PBE run on Sr2SnPbO6 (P4/mmm) finished: mass density = 6.705 g/cm³, mean distance to the closest neighbouring atom = 2.241 Å, length of lattice vector a = 4.195 Å, cell length c = 8.404 Å, mean distance between the tin site and the 6 closest atoms = 2.075 Å
PBE run on NiCu3Al (R3m) finished: mass density = 7.399 g/cm³, mean distance to the closest neighbouring atom = 2.547 Å, length of lattice vector a = 2.633 Å, cell length c = 30.98 Å, mean distance between the nickel site and the 12 closest atoms = 2.578 Å
PBE+D3(BJ) run on ScSb3Se3Te3 (Cm) finished: mass density = 6.008 g/cm³, mean distance to the closest neighbouring atom = 2.763 Å, length of lattice vector a = 14.03 Å, cell parameter along the b axis = 3.997 Å, cell length c = 10.16 Å, β angle of the conventional unit cell = 91.92 °
rVV10 run on SnCdO2 (Cm) finished: mass density = 6.573 g/cm³, mean distance to the closest neighbouring atom = 2.203 Å, length of lattice vector a = 5.340 Å, cell parameter along the b axis = 4.800 Å, cell length c = 10.40 Å, β angle of the conventional unit cell = 94.44 °
r²SCAN run on sodium iodide (Fm-3m) finished: mass density = 3.717 g/cm³, mean distance to the closest neighbouring atom = 3.223 Å, length of lattice vector a = 6.446 Å, mean distance between the iodine site and the 6 closest atoms = 3.223 Å; vs experiment: density = 3.7 g/cm³ (single crystal, Tl-activated), a = 6.46 Å (rock-salt (B1), 298 K)
PBEsol run on ZnBa2Ca2Pd3O8 (P4/mmm) finished: mass density = 5.859 g/cm³, mean distance to the closest neighbouring atom = 2.113 Å, length of lattice vector a = 3.962 Å, cell length c = 15.66 Å, mean distance between the zinc site and the 2 closest atoms = 1.756 Å
PBE+D3(BJ) run on Bi2Cd (I4/mmm) finished: mass density = 10.53 g/cm³, mean distance to the closest neighbouring atom = 3.312 Å, length of lattice vector a = 3.388 Å, cell length c = 14.58 Å, mean distance between the cadmium site and the 8 closest atoms = 3.312 Å
PBEsol run on T′-lanthanum cuprate (I4/mmm) finished: mass density = 6.867 g/cm³, mean distance to the closest neighbouring atom = 2.194 Å, length of lattice vector a = 3.962 Å, cell length c = 12.49 Å, mean distance between the lanthanum site and the 8 closest atoms = 2.533 Å; vs experiment: a = 3.778, c = 13.093 Å (tetragonal K2NiF4 type); La2CuO4 (Cmce): density = 7.03 g/cm³ (single crystal, annealed in N2)